- CdNi4Y (F-43m): r²SCAN ε2 at 3 eV excluding the intraband (Drude) term 9.4, ε2 at 5 eV excluding the intraband (Drude) term 8.0